Q: What does r2SCAN+rVV10 give for Ti substituting for Ni at the coincidence interface of NiAl(110) with two sheets of graphene (one solute atom per 1.04 nm², matched at 9:20 surface cells, rotated by 30°, graphene strained by 0.8% and -1.2%) (remark: not checked against measurements; an idealized interface, with no sites tried inside the graphene; the solute relaxes over 1 Å off that site)?
A: The impurity segregation energy at the most favourable site with respect to a substitutional lattice site in bulk NiAl (negative = exothermic) is -1.55 eV.

Q: What does HSE06 on r2SCAN geometries give for an O atom (bonded to 2 In and 2 Zn at 1.99 to 2.18 Å) (the lower in coupling of 2 such) in a-InGaZnO (In:Ga:Zn = 2:1:3) (defect-free, melt-quenched sample 4) (remark: such values missed their lab check; a learned potential made the glass; the sign means little, as η is near 1)?
A: The electric quadrupole coupling constant C_Q of the O-17 nucleus is -2.95 MHz.

Q: What does r2SCAN meta-GGA give for an O atom (bonded to 2 In and 2 Zn at 1.96 to 2.28 Å) in amorphous In-Zn oxide (In:Zn = 2:1) (defect-free, quenched sample 6) (remark: such values missed their lab check; a learned potential made the glass)?
A: The electric quadrupole coupling constant C_Q of the O-17 nucleus is 4.07 MHz and the EFG asymmetry parameter η is 0.41.

Task: estimate the PBE0-D3(BJ) on r2SCAN+rVV10 geometries result for the reaction Si-O + H2 → Si-H + H-O of one molecule with one Si-O bond in glassy SiO_x at x = 1.5 (Si44O66 structural model) (single site selected for low ETS, d(Si–O) = 1.66 Å, θ(Si–O–Si) = 147°, attacked Si bonded to 2 O + 2 Si, leaving O to 2 Si) (remark: not checked against measurements; the glass is a bond-switching model).
Answer: initial-state energy (molecule next to the bond) referenced to the free gas and the bare glass -0.16 eV

Q: What does r2SCAN ΔSCF on r2SCAN+rVV10 geometries give for a Ta atom (in Cl4Ta; bonded to 4 Cl, and to 2 Co of the surface) of the adsorbed product of the step TaCl5 → TaCl4* + Cl* on bare Co(0001) slab (θ = 1.19 nm⁻²) (remark: its lab check passed, but had no case like this; its calibration, in a metal, may not carry over; the product may have lower forms; about the mean of a spin-split line; less sure for a transition metal in a compound)?
A: The Ta 4f7/2 binding energy (referenced to the Fermi level, calibrated to one measured line) is 23.99 eV.

Task: estimate the transition-state theory on rev-vdW-DF2//r2SCAN+rVV10 result for the reaction O-AlH2(NEtMe2)* + H2O → O-AlH(OH)(NEtMe2)* + H2 (co-reactant's ligand exchange; following O-H* + AlH3(NEtMe2) → O-AlH2(NEtMe2)* + H2; the grafted Al is bonded to one O and one OH of the surface) on hydroxylated (0001) surface of α-Al2O3 with a bridging OH density of 15.3 nm⁻² (periodic surface cell, 1.37 nm²) (remark: r2SCAN+rVV10 missed its lab check on barriers; other bonds change too).
Answer: log10 of the gas-surface reaction rate in s⁻¹ per free site at a reactant gas pressure of 1 Torr and 200 °C 4.9, log10 of the gas-surface reaction rate in s⁻¹ per free site at a reactant gas pressure of 1 Torr and 300 °C 4.6, log10 of the gas-surface reaction rate in s⁻¹ per free site at a reactant gas pressure of 1 Torr and 400 °C 4.4, log k (base 10, s⁻¹) referenced to the adsorbed state, T = 100 °C 7.6, log k (base 10, s⁻¹) referenced to the adsorbed state, T = 200 °C 8.7 and log k (base 10, s⁻¹) referenced to the adsorbed state, T = 300 °C 9.5

Task: estimate the rev-vdW-DF2 result for the reaction IrCp(CO)2* → IrCp(CO)* + CO* on Ir(211) precovered with 5.5 H per nm² (cell cross-section 1.82 nm^2) (remark: this method missed its lab check on clean surfaces' barriers; an adsorbate's ring lies on the surface, and has nearly left its metal).
Answer: forward barrier Ea,fwd, referenced to the adsorbed reactant 0.07 eV

Q: What does PBEsol on HSE06 geometries give for interstitial H (charge +1; 1.3 Å into the GaN from the interface at the Ga face (0001) of GaN; nearest its centre are H at 0.0 Å, N at 1.0 Å and Ga at 2.1 Å) in a stack of Al2O3 on (0001) GaN (remark: atoms' shifts narrowly missed their lab check; one small model of the interface; the glass has partly ordered)?
A: The change in initial-state N 1s binding energy caused by the defect at one atom 1.0 Å from its centre is 0.60 eV, the change in initial-state Ga 2p binding energy caused by the defect at one atom 2.1 Å from its centre is 0.87 eV, the change in initial-state Ga 2p binding energy caused by the defect at one atom 2.4 Å from its centre is 0.33 eV, the initial-state contribution to the defect-induced Ga 2p binding-energy shift ΔEB of an individual atom 2.5 Å from the defect center (algebraically lower of 2 distinct shifts at that distance) is 0.32 eV, the initial-state Ga 2p core-electron binding energy shift (ΔCEBE) induced by the defect on one atom lying 2.5 Å from its centre, the higher in value of 2 classes at that radius is 0.38 eV and the change in initial-state N 1s binding energy caused by the defect at one atom 2.5 Å from its centre is 0.45 eV.

Task: estimate the r2SCAN meta-GGA result for vacancy-trapped phosphorus in cubic aluminum (space group Fm-3m) (P coordinated by 12 Al).
Answer: P LVM energy (lowest of 3 modes, fixed host) 9 meV, P vibrational energy ħω (middle of three modes, frozen host lattice) 9 meV and highest vibrational mode energy ħω of P (host atoms fixed) 9 meV

Q: What does DD-PBE0 on HSE06 geometries give for the Ga-Al pair (Ga_Sn–Al_Sn) in tetragonal rutile tin dioxide (charge -1, spin 1/2, about Cs symmetry, nucleus: Sn with 6 O at 2.05 to 2.09 Å, 4.79 Å from the atom with the most spin, mean of 2 alike)?
A: The spin density integrated over the atom's Voronoi cell is 0.000 electrons.

Q: What does r2SCAN+rVV10 give for the reaction AsH3(g) → AsH2* + H* (dissociative adsorption; AsH2 goes to the In atom and H to the Sb atom) at two bonded surface atoms (bare In and bare Sb) on clean InSb(110) (1.80 nm² cell)?
A: The d(As–In) at the TS (bond formed) is 2.80 Å, the d(H–Sb) at the TS (bond formed) is 2.06 Å, the R(As-H) in the transition-state geometry, bond broken is 2.10 Å and the lower-bound estimate of the transition structure's imaginary frequency is 690 cm⁻¹.

Q: What does HSE06 on r2SCAN geometries give for an In atom (bonded to 5 O; to 4 O without the defect; 2.49 Å from the defect) at an O vacancy (charge +2; the missing O was bonded to 2 In and 1 Ga; nearest metals Ga at 2.0 Å, In at 2.2 Å, In at 2.5 Å, Ga at 3.3 Å and Zn at 3.6 Å) in a-InGaZnO (In:Ga:Zn = 2:1:2) (remark: such values missed their lab check, which had only other elements; a learned potential made the glass; includes a lasting rearrangement of the glass; the sign means little, as η is near 1)?
A: The C_Q(¹¹⁵In) is 296 MHz.

Q: What does r2SCAN ΔSCF on r2SCAN+rVV10 geometries give for a surface W atom (bonded to 10 W, and to 2 C and W of the adsorbate; 0.1 Å above the adsorbate-free surface's top heavy atom) beside intact adsorbed W(CO)6 on bare W(110) slab (θ = 0.88 nm⁻²) (remark: its lab check passed, but had no case like this; partly dissociated, with a bond stretched by over 18%; at best metastable, as a reacted form is lower)?
A: The W 4f7/2 binding energy (referenced to the Fermi level, calibrated to one measured line) is 31.45 eV, the W 4f7/2 BE shift from the substrate signal is 0.06 eV, the initial-state component of the W 4f7/2 binding energy shift with respect to the substrate line is 0.15 eV and the final-state contribution to the W 4f7/2 core-level shift relative to the substrate peak is -0.09 eV.

Task: estimate the HSE06 ΔSCF on r2SCAN+rVV10 geometries result for a C atom (bonded to O and 2 C, and to N of the surface) of intact adsorbed hexafluoroacetylacetone (enol) on AlN(10-10) (clean surface) (θ = 1.08 nm⁻²) (remark: its lab check passed, but had no case like this; at best metastable, as a reacted form is lower).
Answer: C 1s binding energy (referenced to the vacuum level of the adsorbate-free surface, calibrated to one measured line) 293.44 eV

Q: What does DFT (PBEsol) give for the band of the skeletal bend at O bonded to Al, C and Ru (mixed with the skeletal bend at Al bonded to C, O and three Ru; rock of CH3 bonded to C; the lower in wavenumber of 2 such; one mode per cell) at the reacting site after the step AlMe2(OiPr) → AlMe(OiPr)* + Me* on bare Ru(0001) (1.0 nm² cell) (remark: such values missed their lab check in r2SCAN+rVV10; the product may have lower forms)?
A: The ω_harm is 411 cm⁻¹.

Task: estimate the r2SCAN on HSE06 geometries result for the Ti-Si pair (Ti_Hf–Si_Hf) in tetragonal hafnium silicate (space group I41/amd) (charge +1, spin 1/2, about C1 symmetry, nucleus: Si with 4 O at 1.56 to 1.68 Å, 1.68 Å from the atom with the most spin) (remark: the isotropic part lacks core polarization).
Answer: Si-29 contact hyperfine constant 27.8 MHz and A_dip(²⁹Si) (A∥ = A_iso + 2A_dip) -0.54 MHz

Task: estimate the harmonic transition-state theory on RPBE//rev-vdW-DF2 result for the surface reaction cyclo[C(CH2CH3)(SiI2)CHCHCHCH](ads) → EtCp(ads) + SiI2(ads) on CoSi2(110) with mixed Co/Si termination (remark: an adsorbate has partly split).
Answer: log10 of the reverse rate constant in s⁻¹ at 300 °C, per site at unit coverages 6.5

Q: What does LAK on r2SCAN geometries give for a Ga atom (bonded to 4 O; 3.63 Å from the defect) at an O vacancy holding one H (charge +1; as H on metal; the missing O was bonded to 2 Ga; nearest metals Ga at 1.8 Å, Ga at 2.0 Å, Ga at 2.7 Å, In at 3.3 Å and In at 3.6 Å) in amorphous In-Ga-O with In:Ga = 1:2 (remark: such values missed their lab check; a learned potential made the glass)?
A: The ⁷¹Ga NMR quadrupolar coupling parameter C_Q is 20.4 MHz.

Q: What does r2SCAN meta-GGA give for an O atom (bonded to 3 In and 1 Zn; 2.65 Å from the defect) at an O vacancy holding two H (charge 0; as two H on metals; the missing O was bonded to 3 In; nearest metals In at 2.1 Å, In at 2.2 Å, In at 2.2 Å, In at 3.0 Å and In at 3.4 Å) in a-InGaZnO (In:Ga:Zn = 4:1:1) (remark: not checked against measurements; a learned potential made the glass; with the core hole its sign may differ)?
A: The initial-state contribution to the O 1s binding energy shift from the average over O atoms in the defect-free film is 0.62 eV and the defect-induced initial-state shift in the O 1s binding energy of the same atom is 0.21 eV.

Q: What does r2SCAN ΔSCF on r2SCAN+rVV10 geometries give for a C atom (bonded to 2 H, and to 2 Si and Ti of the surface) of intact adsorbed CH2 on clean C54-TiSi2(001) slab (θ = 0.64 nm⁻²) (remark: not checked against measurements; the thin slab distorts; the surface is metastable, as it has a lower form)?
A: The work-function-corrected C 1s binding energy shift vs. C with 4 bonded H neighbours in CH4 vapour (Φ of the adsorbate-free surface added) is -2.70 eV, the initial-state C 1s binding energy shift (vs. C bound to 4 H in gaseous CH4, work function of the adsorbate-free surface added) is 1.54 eV and the final-state (FS) term of the C 1s CLS (ref. C bound to 4 H in CH4 gas, adsorbate-free surface WF added) is -4.24 eV.

Task: estimate the rev-vdW-DF2 result for ethyl thiol on an unpassivated copper (110) surface (molecular adsorption, coverage 0.93 nm⁻²) (remark: the same calculation in r2SCAN+rVV10 missed its lab check).
Answer: E_ads (negative for stable adsorption) -0.98 eV

Q: What does PBEsol on HSE06 geometries give for substitutional Cd on the Ga site (Cd_Ga) in gallium nitride (charge 0, spin 1/2, about Cs symmetry, nucleus: Ga with 4 N at 1.91 to 1.95 Å, 4.77 Å from the atom with the most spin, mean of 2 alike)?
A: The ⁶⁹Ga quadrupole coupling constant is -8.76 MHz and the spin density integrated over the atom's Voronoi cell is 0.001 electrons.

Task: estimate the HSE06 on r2SCAN+rVV10 geometries result for Hf0.5Zr0.5O2 (polar orthorhombic, Pca2_1) co-doped with Al on 3.12% and Gd on 3.12% of cation sites, with charge-compensating vacancies on 1.56% of the O sublattice (unstressed, one Hf15Zr15AlGdO63 SQS, uniform polarization inversion, polar → tetragonal → reversed polar) (remark: not checked against measurements).
Answer: ferroelectric switching barrier 37.8 meV per formula unit

Q: What does r2SCAN meta-GGA give for interstitial F in amorphous InGaZnO4 (cooled at 270 K/ps) (charge -1, as a fluoride ion, with F bonded to Ga at 1.97 Å, In at 2.18 Å) (remark: a learned potential made the glass)?
A: The highest harmonic vibrational frequency of the defect atoms (host fixed) is 423 cm⁻¹ and the Bader charge of that F is -0.81 e.

Q: What does r2SCAN meta-GGA give for substitutional Cr on the Cd site (Cr_Cd) in cadmium telluride (total magnetic moment 4 μB for q = 0 and 5 μB for q = -1) (remark: the carrier changes its orbital on the way; from an extrapolated curve; such barriers missed their lab check, and real ones can be far lower)?
A: The classical hole-capture energy barrier from the crossing of the configuration-coordinate curves, initial charge -1 is 1.52 eV.

Task: estimate the ωB97X-D3(BJ) result for the protonolysis reaction RuF5 + (CH3)3CNH2 → Ru((CH3)3CNH)F4 + HF in the gas phase.
Answer: ΔrS(298 K, 1 bar) -42.3 J/(mol K) and ZPE correction to ΔH_rxn -5.2 kJ mol⁻¹

Q: What does DD-PBE0 on HSE06 geometries give for substitutional Mn on the Si site (Mn_Si) in 3C-silicon carbide (space group F-43m) (3C polytype, charge 0, spin 3/2, about Cs symmetry, nucleus: C with 3 Si at 1.87 to 1.89 Å and 1 Mn at 1.97 Å, 1.97 Å from the atom with the most spin, mean of 2 alike)?
A: The A_iso(¹³C) is -17.8 MHz, the dipolar part of the ¹³C hyperfine interaction, (A∥ − A_iso)/2 is -3.50 MHz and the spin density integrated over the atom's Voronoi cell is -0.123 electrons.

Task: estimate the transition-state theory on r2SCAN+rVV10 result for the reaction Si-CH3 + HBr → Si-Br + CH4 of one molecule with one Si-CH3 bond in organosilicate glass (SiCOH) in porous form (methyl:Si = 2:3, cell formula Si27C18O45H54) (one bond selected for low ETS, r = 1.84 Å, θ(Si–C–X) = 111°/111°/111°, nearest neighbors of attacked Si: 3 O and 1 C, of leaving C: 3 H and 1 Si) (remark: not checked against measurements; the glass is a bond-switching model; may be several orders of magnitude too high; no tunnelling or back reaction).
Answer: log10 of the first-order rate constant in s⁻¹ at 25 °C for a molecule adjacent to the bond -16.8 and decadic logarithm of the rate in s⁻¹, normalised per bond, with the dissolved molecules in equilibrium with 1 bar of gas at 25 °C -17.7

Q: What does transition-state theory on RPBE with r2SCAN+rVV10's prefactor give for a lone Ti adatom at a square-microfaceted A step on Mg(0001) (remark: the same calculation in r2SCAN+rVV10 missed its lab check on barriers; the adatom is metastable, as it's lower once it enters or rearranges the surface; only a scale, as the barrier is under 3 kT)?
A: The adatom jump rate per path on the terrace at 25 °C is 1.5e+11 s⁻¹, the adatom jump rate per path on the terrace at 100 °C is 2.4e+11 s⁻¹, the adatom jump rate per path on the terrace at 250 °C is 4.4e+11 s⁻¹ and the adatom jump rate per path on the terrace at 400 °C is 6.1e+11 s⁻¹.

Task: estimate the RPBE result for an O vacancy near the interface of SiO2 on Si0.75Ge0.25(001) at the in-plane lattice constant of Si (0.9 Å into the Si0.75Ge0.25 from interface 1, total charge 0, reaction: among the atoms of Si-Si + NH3, a step that breaks N-H and forms Si-H) (remark: one path at one site in one model; not checked against measurements).
Answer: initial-state energy on the reaction path, measured from the bare neutral site and isolated NH3 0.45 eV and final-state energy relative to the isolated neutral site and gas-phase NH3 0.38 eV

Q: What does ωB97M-V/SMD//B3LYP-D4 give for the aqueous cleavage of the Si-Ge bond of Si(OH)F2-GeH3 (a cluster model of SiGe) by HF2⁻ (3 further explicit waters, etchant at 1 mol/L, associative path) (remark: this method missed its lab check)?
A: The Gibbs energy of the fourth intermediate relative to the separated reactants, with the bond broken and a new group on the center, 25 °C is 0.2 kJ mol⁻¹ and the Gibbs free energy of the product complex relative to the separated reactants at 25 °C is -122.3 kJ mol⁻¹.

Q: What does RPBE//r2SCAN+rVV10 give for the etch reaction CuCl2(s) + 2 NH3(g) → Cu(NH2)2(g) + 2 HCl(g) of CuCl2 (bulk) (space group C2/m) (remark: only r2SCAN+rVV10 has a lab check's verdict)?
A: The ΔE_overall per atom removed is 1.95 eV.